Simulation summary

Compound  Space group  Case  Theory  Remark  Result  measured
W2MoSi6  Fmmm  -  PET-OMat-S (machine-learned potential)  without LO-TO splitting  highest phonon wavenumber at q = 0 (without LO–TO splitting) 429 cm^-1  -
ferroelectric orthorhombic hafnium dioxide (100) surface  -  10.4 Å film  DFT-PBE  -  electron affinity (EA) 2.94 eV  HfO2 (phase not stated): electron affinity 2.7 eV
WC-type tantalum monocarbide  -  neutral H<sub>i</sub> center, 36-atom cell, Ta-rich  DFT-PBE  doubtful: it includes the strain energy of another functional's geometry  formation energy -0.05 eV  -
anatase-type ZrO2  I41/amd  (110) surface, 4.3 Å film  CHGNet 0.3.0 (machine-learned potential)  -  surface energy γ 1.44 J m⁻²  ZrO2 (amorphous): mean surface energy 0.7 J/m² (surface enthalpy, derived from calorimetric data)
CuPt-ordered GaAlAs2  R3m  (11-20) surface, 8.0 Å film  DFT-r2SCAN  -  ionization energy 5.44 eV  -
GeO<sub>2</sub> (germanium oxide)  C222<sub>1</sub>, No. 20  (110) slab, 4.4 Å film  PBE+D3(BJ)  -  electron affinity (EA) 4.78 eV  -
AlBN<sub>2</sub>  P3m1, No. 156  under -1% of biaxial strain in the (0001) plane  PBE0@PBE  -  calculated widest gap in the density of states around E<sub>F</sub> 6.019 eV; calculated HOMO-LUMO gap 6.019 eV  -
PtPdGeSi (100) surface  Pmn2<sub>1</sub>, No. 31  7.1 Å film  DFT-r2SCAN  -  electron work function 4.75 eV  -